Calculated properties

- Cs interstitial in a-Al2O3, charge state q = +1, arithmetic mean over cells: r²SCAN (remark: a learned potential made the glass) Bader charge of Cs at the migration saddle point 0.78 e, total magnetic moment at the transition state of migration 0 Bohr magnetons, NN distance of Cs (migration transition state, TS) 2.53 Å, saddle-point strain energy of the amorphous network during migration 5.32 eV
- one Cs atom on substrate-free monolayer 1H-TaS2 with one vacant Ta site, at its final position after adsorption: rev-vdW-DF2 Bader partial charge of cesium 0.88 e, Hirshfeld atomic spin moment, Cs 0.00 Bohr magnetons, M_tot 0 Bohr magnetons, shortest Cs-S distance 3.31 Å
- one Cs atom on substrate-free monolayer 1H-WSe2 with one vacant W site, adsorption geometry, approach from the underside: r2SCAN+rVV10 Bader partial charge of cesium 0.88 e, Hirshfeld atomic spin moment, Cs 0.00 Bohr magnetons, M_tot 1 Bohr magnetons, shortest Cs-Se distance 3.45 Å
- one Cs atom on free-standing monolayer 1T-PtSe2 with one Se vacancy in the upper face, where it lands from below: r2SCAN+rVV10 Bader partial charge of cesium 0.88 e, Hirshfeld atomic spin moment, Cs 0.00 Bohr magnetons, M_tot 1 Bohr magnetons, shortest Cs-Se distance 3.44 Å